First-principles data

compound, system, functional, remark, result
bare Ru(0001), "reaction Ru(tmm)(CO)3 → Ru(tmm)(CO)2* + CO* (Ru(tmm)(CO)3 = tricarbonyl(trimethylenemethane)ruthenium) at a full inhibitor layer of CF3C2H4SH (bound by CF3C2H4SH → C3H4SF3* + ½ H2; 5.7 per nm²), 1.57 nm² cell", rev-vdW-DF2//r2SCAN+rVV10, "not checked against measurements; from a constrained structure, not a true saddle; the inhibitors move aside, over an unknown barrier", "transition-state energy relative to the separated reactants 5.90 eV; activation energy Ea referenced to the adsorbed state 6.13 eV; transition-state energy difference between the inhibited and uninhibited surfaces (inhibited − uninhibited, each at its best site) 9.24 eV"
bare Cu(110), "reaction MoCl5 → MoCl4* + Cl* at a full inhibitor layer of (dimethylamino)trimethylsilane (bound by SiMe3(NMe2) → SiC5H14N* + ½ H2; 1.9 per nm²), 1.08 nm² cell", rev-vdW-DF2//r2SCAN+rVV10, "not checked against measurements; an unconfirmed saddle; the inhibitors move aside, over an unknown barrier", "transition-state energy relative to the separated reactants -2.36 eV; activation energy Ea referenced to the adsorbed state 0.32 eV; transition-state energy difference between the inhibited and uninhibited surfaces (inhibited − uninhibited, each at its best site) 1.26 eV"
OH-terminated amorphous HfO₂ (6.7 OH nm⁻²), "reaction O-H* + GaMe3 → O-GaMe2* + CH4 (GaMe3 = trimethylgallium) at a full inhibitor layer of butanethiol (bound by BuSH + OH* → C4H9S* + H2O; 3.3 per nm²), slab cell with a surface area of 1.19 nm²", HSE06-D3(BJ)//r2SCAN+rVV10, not checked against measurements; one patch of a glass that a learned potential made, "transition-state energy relative to the separated reactants 0.19 eV; activation energy Ea referenced to the adsorbed state 1.23 eV; transition-state energy difference between the inhibited and uninhibited surfaces (inhibited − uninhibited, each at its best site) 0.78 eV; E(adsorbed products) − E(separated reactants) -1.03 eV; E(separated products) − E(separated reactants) -0.80 eV"
"SiO₂ (amorphous, dried, strained exposed Si, 1.4 free OH/nm²)", "reaction [C6H5N]H* + Ru(EtCp)2 → [C6H5N]Ru(EtCp)* + EtCpH (Ru(EtCp)2 = bis(ethylcyclopentadienyl)ruthenium) at a full inhibitor layer of aniline (bound by aniline → C6H6N* + H*; 1.4 per nm²), slab cell with a surface area of 1.45 nm²", HSE06-D3(BJ)//r2SCAN+rVV10, not checked against measurements; one patch of a glass that a learned potential made; the slab has a lower form, transition-state energy relative to the separated reactants 2.09 eV; activation energy Ea referenced to the adsorbed state 3.15 eV; E(adsorbed products) − E(separated reactants) 1.12 eV; E(separated products) − E(separated reactants) 1.99 eV
clean (100)-oriented TiN surface, "reaction Mo(CO)6 → Mo(CO)5* + CO* at a full inhibitor layer of benzotriazole (bound by benzotriazole → C6H4N3* + ½ H2; 5.0 per nm²), slab cell with a surface area of 1.78 nm²", r2SCAN+rVV10, "not checked against measurements; from a constrained structure, not a true saddle", "transition-state energy relative to the separated reactants 7.01 eV; activation energy Ea referenced to the adsorbed state 7.40 eV; transition-state energy difference between the inhibited and uninhibited surfaces (inhibited − uninhibited, each at its best site) 8.09 eV"
"bare cubic TaN(100), distorted", "reaction [C2H5O]* + HfCl4 → Cl* + [C2H5O]HfCl3 at a full inhibitor layer of ethanol (bound by EtOH → C2H5O* + ½ H2; 7.8 per nm²), less one molecule per cell,, slab cell with a surface area of 1.54 nm²", r2SCAN+rVV10, not checked against measurements; a higher saddle may lie on the way; an unconfirmed saddle; the ideal slab's distortion is peculiar to this cell, transition-state energy relative to the separated reactants 2.06 eV
"bare CoSi2(111), ending in a Si-Co-Si trilayer", "reaction Hf(NMe2)4 → Hf(NMe2)3* + NMe2* (Hf(NMe2)4 = tetrakis(dimethylamido)hafnium) at a full inhibitor layer of butanethiol (bound by BuSH → C4H9S* + H*; 3.6 per nm²), 1.10 nm² cell", r2SCAN+rVV10, "not checked against measurements; a surface atom is drawn up, over an unknown barrier; from a constrained structure, not a true saddle", "transition-state energy relative to the separated reactants 4.35 eV; activation energy Ea referenced to the adsorbed state 5.20 eV; transition-state energy difference between the inhibited and uninhibited surfaces (inhibited − uninhibited, each at its best site) 7.66 eV"
"W(110)-(2×1)-O (0.5 ML, threefold hollow sites)", "reaction Hf(NMe2)4 → C8H23HfN4* + H* (by C-H scission, on the surface's metal atoms; Hf(NMe2)4 = tetrakis(dimethylamido)hafnium) at a full inhibitor layer of aniline (bound by aniline → C6H6N* + ½ H2; 3.5 per nm²), slab cell with a surface area of 1.70 nm²", rev-vdW-DF2//r2SCAN+rVV10, not checked against measurements, "transition-state energy relative to the separated reactants 1.24 eV; activation energy Ea referenced to the adsorbed state 1.77 eV; transition-state energy difference between the inhibited and uninhibited surfaces (inhibited − uninhibited, each at its best site) 3.14 eV"
OH-terminated amorphous Al₂O₃ (7.2 OH nm⁻²), "reaction GaCl3 → GaCl2* + Cl* at a full inhibitor layer of aniline (bound by aniline + OH* → C6H6N* + H2O; 4.5 per nm²), less one molecule per cell,, slab cell with a surface area of 1.11 nm²", HSE06-D3(BJ)//r2SCAN+rVV10, not checked against measurements; one patch of a glass that a learned potential made; the slab has a lower form; the top may be a constrained point on the way into the layer, "transition-state energy relative to the separated reactants -0.98 eV; transition-state energy difference between the inhibited and uninhibited surfaces (inhibited − uninhibited, each at its best site) 0.87 eV"
"Mo(110)-(2×1)-O (0.5 ML, threefold hollow sites)", "reaction MoO2Cl2 → MoOCl2* + O*, slab cell with a surface area of 1.12 nm²", RPBE//r2SCAN+rVV10, r2SCAN+rVV10 missed its lab check on barriers; a higher saddle may lie on the way, transition-state energy relative to the separated reactants -0.14 eV
"Mo native oxide, modeled as a-MoO₃ with 4.1 OH/nm²", "reaction O-H* + MoO2Cl2 → O-MoO2Cl* + HCl at a full inhibitor layer of bis(dimethylamino)dimethylsilane (bound by SiMe2(NMe2)2 + H* → SiC4H12N* + C2H7N; 2.0 per nm²), slab cell with a surface area of 1.46 nm²", r2SCAN+rVV10, "not checked against measurements; from a constrained structure, not a true saddle; one patch of a glass that a learned potential made", "transition-state energy relative to the separated reactants -0.08 eV; activation energy Ea referenced to the adsorbed state 0.68 eV; transition-state energy difference between the inhibited and uninhibited surfaces (inhibited − uninhibited, each at its best site) -0.11 eV"